We ran LAK on r2SCAN geometries on a Ga atom (neighbours O at 1.82, 1.84, 1.85 and 1.99 Å; nearest metal Zn at 3.13 Å; 2.27 Å from the defect) at an O vacancy (charge +2; the missing O was bonded to 1 Ga and 2 Zn; nearest metals Zn at 2.2 Å, Ga at 2.3 Å, Zn at 2.5 Å, Zn at 3.1 Å and Ga at 3.7 Å) in underdense amorphous InGaZnO$_{4}$ of density 5.53 g/cm³ (remark: such values missed their lab check; a learned potential made the glass) and found that its C_Q (e²qQ/h) of ⁷¹Ga is 29.5 MHz and its electric-field-gradient (EFG) asymmetry η is 0.49.